{"compound": "Cmcm ScSi(010) on Fm-3m Al(100)", "method": "r2SCAN+rVV10", "separation work [J/m²]": 1.81, "minimum distance across the interface d_min [Å]": 2.64, "Φ(ScSi) − Φ(Al) [eV]": -1.70}
{"compound": "Nb4AlC3(0001) on top of AgGaSe2(103), lattice match 2", "method": "r2SCAN+rVV10", "remark": "this method failed a lab check: work of separation", "separation work [J/m²]": 2.66}
{"compound": "ζ-Fe2N-structured Mo2C(101)/Li(110) interface", "method": "r2SCAN+rVV10", "ideal work of separation (W_sep) [J/m²]": 2.41, "work of adhesion (limited to the metal's work of cohesion) [J/m²]": 1.10, "contact angle [deg]": 0, "vertical distance across the interface [Å]": 1.59}
{"compound": "P-421m BaS3(100) on P63/mmc WSe2(0001)", "method": "r2SCAN+rVV10", "separation work [J/m²]": 0.245, "minimum distance across the interface d_min [Å]": 3.10, "dipole potential step across the interface [eV]": 0.0513}
{"compound": "I4/mcm AgAuF4(100) on I4mm BaSrTi2O6(110) [perovskite (100)]", "method": "r2SCAN+rVV10", "separation work [J/m²]": 0.872, "minimum distance across the interface d_min [Å]": 2.09, "dipole potential step across the interface [eV]": 0.933}
{"compound": "Cs(100) on top of PdGe(101)", "method": "r2SCAN+rVV10", "separation work [J/m²]": 1.19, "minimum distance across the interface d_min [Å]": 3.34, "Φ(Cs) − Φ(PdGe) [eV]": -2.84}
{"compound": "Na2Te(110) on top of Ge3N4(10-10)", "method": "r2SCAN+rVV10", "separation work [J/m²]": 1.21, "minimum distance across the interface d_min [Å]": 2.13, "dipole potential step across the interface [eV]": -1.04}
{"compound": "rock salt-structured NaF(110)/Cu(111) interface", "method": "r2SCAN+rVV10", "remark": "this method failed a lab check: a work of adhesion's change between two substrates", "ideal work of separation (W_sep) [J/m²]": 0.530, "work of adhesion (limited to the metal's work of cohesion) [J/m²]": 0.526, "contact angle [deg]": 136}
{"compound": "Nb(110) on top of BaTiSi3O9(0001)", "method": "r2SCAN+rVV10", "remark": "this method failed a lab check: work of separation", "separation work [J/m²]": 2.25}
{"compound": "MgAs4(100) on top of MgO2H2(0001)", "method": "r2SCAN+rVV10", "separation work [J/m²]": 0.507, "minimum distance across the interface d_min [Å]": 2.05, "dipole potential step across the interface [eV]": 3.07}
{"compound": "TiGe2(111) on top of ScRh3(100)", "method": "r2SCAN+rVV10", "separation work [J/m²]": 4.11, "minimum distance across the interface d_min [Å]": 2.35, "Φ(TiGe2) − Φ(ScRh3) [eV]": -0.494}
{"compound": "Pm-3m LaCd(111) on Pm-3m YPt3(111)", "method": "r2SCAN+rVV10", "separation work [J/m²]": 3.22, "minimum distance across the interface d_min [Å]": 2.74, "Φ(LaCd) − Φ(YPt3) [eV]": -0.999}
{"compound": "cubic C(100) on top of BeP2(11-1)", "method": "r2SCAN+rVV10", "separation work [J/m²]": 3.38, "minimum distance across the interface d_min [Å]": 1.72}
{"compound": "R-3m SrSn2As2(0001) on P63/mcm Zr5Ge3(0001)", "method": "r2SCAN+rVV10", "separation work [J/m²]": 1.85, "minimum distance across the interface d_min [Å]": 2.80, "Φ(SrSn2As2) − Φ(Zr5Ge3) [eV]": 0.678}
{"compound": "SrSi6N8(110) on top of TiO2(100) [P4_2/mnm], lattice match 2", "method": "r2SCAN+rVV10", "separation work [J/m²]": 2.74, "minimum distance across the interface d_min [Å]": 1.65, "dipole potential step across the interface [eV]": 0.216}
{"compound": "P-4m2 AlInAs2(001) [zincblende (100)] on P4/nmm LaSF(101), fit 3", "method": "r2SCAN+rVV10", "separation work [J/m²]": 0.818, "minimum distance across the interface d_min [Å]": 2.59, "dipole potential step across the interface [eV]": -0.107}
{"compound": "Ba2OTe(001) on top of GaAs(100)", "method": "r2SCAN+rVV10", "separation work [J/m²]": 0.504, "minimum distance across the interface d_min [Å]": 2.68, "dipole potential step across the interface [eV]": -1.34}
{"compound": "AcH2(110) on top of ZnGeAs2(101)", "method": "r2SCAN+rVV10", "remark": "this method failed a lab check: work of separation", "separation work [J/m²]": 1.66}
{"compound": "P63/mmc BN(0001) on R-3m CaUO4(01-12)", "method": "r2SCAN+rVV10", "separation work [J/m²]": 0.377, "minimum distance across the interface d_min [Å]": 1.54, "dipole potential step across the interface [eV]": 0.659}
{"compound": "cubic ZnS(110) on top of RuAs2(010)", "method": "r2SCAN+rVV10", "separation work [J/m²]": 1.25, "minimum distance across the interface d_min [Å]": 2.44, "dipole potential step across the interface [eV]": 0.308}
{"compound": "HfC(100) on top of HfN(100)", "method": "r2SCAN+rVV10", "separation work [J/m²]": 4.49, "minimum distance across the interface d_min [Å]": 2.22, "Φ(HfC) − Φ(HfN) [eV]": 1.89}
{"compound": "Cmcm TlI(001) on Cmcm La3TaO7(001)", "method": "r2SCAN+rVV10", "separation work [J/m²]": 0.665, "minimum distance across the interface d_min [Å]": 2.50, "dipole potential step across the interface [eV]": 1.74}
{"compound": "W2B(001) on top of Sr2Sn(001)", "method": "r2SCAN+rVV10", "remark": "this method failed a lab check: work of separation", "separation work [J/m²]": 1.92}
{"compound": "Nb2GaC(0001) on top of LaRhO3(110)", "method": "r2SCAN+rVV10", "remark": "this method failed a lab check: work of separation", "separation work [J/m²]": 4.39}
{"compound": "CoB(110) on top of TiN(100)", "method": "r2SCAN+rVV10", "separation work [J/m²]": 2.69, "minimum distance across the interface d_min [Å]": 1.50, "Φ(CoB) − Φ(TiN) [eV]": 2.48}
{"compound": "Tm(0001) on top of InP(110)", "method": "r2SCAN+rVV10", "remark": "this method failed a lab check: work of separation", "separation work [J/m²]": 2.48}
{"compound": "P63/mmc Li3As(10-11) on I-42d CaGeN2(100), fit 2", "method": "r2SCAN+rVV10", "separation work [J/m²]": 1.59, "minimum distance across the interface d_min [Å]": 1.88, "dipole potential step across the interface [eV]": -0.815}
{"compound": "F-43m ZnTe(110) on F-43m ScNiBi(110)", "method": "r2SCAN+rVV10", "separation work [J/m²]": 1.56, "minimum distance across the interface d_min [Å]": 2.57, "dipole potential step across the interface [eV]": -0.0108}
{"compound": "P31c Si3N4(10-10) on Fm-3m CeO2(110)", "method": "r2SCAN+rVV10", "separation work [J/m²]": 2.53, "minimum distance across the interface d_min [Å]": 1.61, "dipole potential step across the interface [eV]": 2.17}
{"compound": "Ca4As2O(103) on top of AlAs(110)", "method": "r2SCAN+rVV10", "separation work [J/m²]": 1.10, "minimum distance across the interface d_min [Å]": 2.33, "dipole potential step across the interface [eV]": -0.301}
{"compound": "LaTe(100) on top of MgO(100)", "method": "r2SCAN+rVV10", "remark": "this method failed a lab check: work of separation", "separation work [J/m²]": 0.464}
{"compound": "Zr2Ni(110) on top of Cu3Al(100)", "method": "r2SCAN+rVV10", "separation work [J/m²]": 3.61, "minimum distance across the interface d_min [Å]": 2.78, "Φ(Zr2Ni) − Φ(Cu3Al) [eV]": -1.49}